Q: What does r2SCAN+rVV10 give for the ligand transfer F* + B(NMe2)3 → NMe2* + BF(NMe2)2, which hands NMe2 to a top Zn atom (originally bonded to 4 F and 1 O) on (10-10) surface of fluorinated wurtzite-type ZnO, 11.9 F atoms/nm² (1.34 nm^2 surface supercell) (remark: other bonds change too; the product has a lower form; the surface is metastable, as it has a lower form)?
A: The new N–Zn bond length in the product is 1.94 Å.